Calculated properties

gas-phase reaction ZnCl(NSi2H6) → ZnCl + NSi2H6, NSi2H6: disilylamido
functional: CCSD(T)//PBE0-D3(BJ)
remark: not checked against measurements
bond dissociation enthalpy, ΔH_298: 399.8 kJ mol⁻¹

the gas-phase reaction NbF → Nb + F
functional: ωB97M-V//PBE0-D3(BJ)
remark: not checked against measurements; spin-orbit coupling is treated only roughly
bond dissociation enthalpy, ΔH_298: 565.4 kJ mol⁻¹
Gibbs free energy of reaction at 298 K and 1 bar: 537 kJ mol⁻¹
Gibbs free energy of reaction at 500 K and 1 bar: 516 kJ mol⁻¹
Gibbs free energy of reaction at 700 K and 1 bar: 495 kJ mol⁻¹

the gas-phase reaction Ru(allyl)2(cod) → Ru(allyl)2 + cod, cod: 1,5-cyclooctadiene
functional: PBE0-D3(BJ)
remark: not checked against measurements; a ground state's spin is unsure
bond dissociation enthalpy, ΔH_298: 232.5 kJ mol⁻¹
ΔrS(298 K, 1 bar): 236 J/(mol K)

gas-phase reaction Hf(NMe2)3(OPh) → Hf(NMe2)3 + OPh
functional: CCSD(T)//PBE0-D3(BJ)
remark: not checked against measurements
bond dissociation enthalpy, ΔH_298: 453.8 kJ mol⁻¹

gas-phase reaction Zr(NMe2)3(dmae) → Zr(NMe2)3 + dmae, dmae: 2-dimethylaminoethoxo
functional: CCSD(T)//PBE0-D3(BJ)
remark: not checked against measurements
bond dissociation enthalpy, ΔH_298: 530.1 kJ mol⁻¹

the gas-phase reaction Y(NCO)3 → Y(NCO)2 + NCO
functional: ωB97M(2)//PBE0-D3(BJ)
remark: not checked against measurements
bond dissociation enthalpy, ΔH_298: 509.2 kJ mol⁻¹

gas-phase reaction SbMe2(NMe2) → SbMe2 + NMe2
functional: PBE0-D3(BJ)
remark: not checked against measurements
bond dissociation enthalpy, ΔH_298: 209.2 kJ mol⁻¹
ΔrS(298 K, 1 bar): 180 J/(mol K)

gas-phase reaction ZnPh2 → ZnPh + Ph
functional: r²SCAN-D4//PBE0-D3(BJ)
remark: not checked against measurements
bond dissociation enthalpy, ΔH_298: 322.4 kJ mol⁻¹

gas-phase reaction TeCl(NH2) → TeCl + NH2
functional: r²SCAN-D4//PBE0-D3(BJ)
remark: not checked against measurements; spin-orbit coupling is treated only roughly
bond dissociation enthalpy, ΔH_298: 222.7 kJ mol⁻¹

the gas-phase reaction MnBr → Mn + Br
functional: ωB97M(2)//PBE0-D3(BJ)
bond dissociation enthalpy, ΔH_298: 293.8 kJ mol⁻¹

the gas-phase reaction ZrCl3(OEt) → ZrCl3 + OEt
functional: CCSD(T)//PBE0-D3(BJ)
remark: not checked against measurements
bond dissociation enthalpy, ΔH_298: 495.2 kJ mol⁻¹

gas-phase reaction InMe2(OH) → InMe(OH) + Me
functional: r²SCAN-D4//PBE0-D3(BJ)
remark: not checked against measurements
bond dissociation enthalpy, ΔH_298: 230.1 kJ mol⁻¹

gas-phase reaction AlH2(CF3) → AlH2 + CF3
functional: PBE0-D3(BJ)
remark: not checked against measurements
bond dissociation enthalpy, ΔH_298: 307.9 kJ mol⁻¹
ΔrS(298 K, 1 bar): 142 J/(mol K)

the gas-phase reaction Si(SH)4 → Si(SH)3 + SH
functional: ωB97M(2)//PBE0-D3(BJ)
remark: not checked against measurements
bond dissociation enthalpy, ΔH_298: 366.9 kJ mol⁻¹

gas-phase reaction Ti(NMe2)4(py) → Ti(NMe2)4 + pyridine, py: pyridine
functional: PBE0-D3(BJ)
remark: not checked against measurements
bond dissociation enthalpy, ΔH_298: 26.4 kJ mol⁻¹
ΔrS(298 K, 1 bar): 186 J/(mol K)

gas-phase reaction SiH3(OiPr) → SiH3 + OiPr
functional: r²SCAN-D4//PBE0-D3(BJ)
remark: not checked against measurements
bond dissociation enthalpy, ΔH_298: 430.3 kJ mol⁻¹

the gas-phase reaction Ga(allyl)Cl2 → GaCl2 + allyl
functional: ωB97M-V//PBE0-D3(BJ)
remark: not checked against measurements
bond dissociation enthalpy, ΔH_298: 241.8 kJ mol⁻¹
Gibbs free energy of reaction at 298 K and 1 bar: 195 kJ mol⁻¹
Gibbs free energy of reaction at 500 K and 1 bar: 160 kJ mol⁻¹
Gibbs free energy of reaction at 700 K and 1 bar: 126 kJ mol⁻¹

gas-phase reaction Mo(C4H6)(CO)4 → Mo(C4H6)(CO)3 + CO, C4H6: butadiene
functional: PBE0-D3(BJ)
remark: this method missed its lab check
bond dissociation enthalpy, ΔH_298: 141.0 kJ mol⁻¹
ΔrS(298 K, 1 bar): 156 J/(mol K)

gas-phase reaction PH2(SiMe3) → PH2 + SiMe3
functional: CCSD(T)//PBE0-D3(BJ)
bond dissociation enthalpy, ΔH_298: 312.0 kJ mol⁻¹

gas-phase reaction WO2(NEt2)2 → WO2(NEt2) + NEt2
functional: r²SCAN-D4//PBE0-D3(BJ)
remark: not checked against measurements
bond dissociation enthalpy, ΔH_298: 350.4 kJ mol⁻¹

gas-phase reaction Ti(OMe)4 → Ti(OMe)3 + OMe
functional: PBE0-D3(BJ)
remark: not checked against measurements
bond dissociation enthalpy, ΔH_298: 369.9 kJ mol⁻¹
ΔrS(298 K, 1 bar): 200 J/(mol K)

gas-phase reaction Ru(CO)4(NMe3) → Ru(CO)3(NMe3) + CO
functional: CCSD(T)//PBE0-D3(BJ)
bond dissociation enthalpy, ΔH_298: 105.0 kJ mol⁻¹

gas-phase reaction ZnCl(OiPr) → Zn(OiPr) + Cl
functional: ωB97M(2)//PBE0-D3(BJ)
bond dissociation enthalpy, ΔH_298: 437.3 kJ mol⁻¹

the gas-phase reaction AlCl2(NSi2H6) → AlCl2 + NSi2H6, NSi2H6: disilylamido
functional: ωB97M-V//PBE0-D3(BJ)
remark: not checked against measurements
bond dissociation enthalpy, ΔH_298: 471.7 kJ mol⁻¹
Gibbs free energy of reaction at 298 K and 1 bar: 415 kJ mol⁻¹
Gibbs free energy of reaction at 500 K and 1 bar: 377 kJ mol⁻¹
Gibbs free energy of reaction at 700 K and 1 bar: 340 kJ mol⁻¹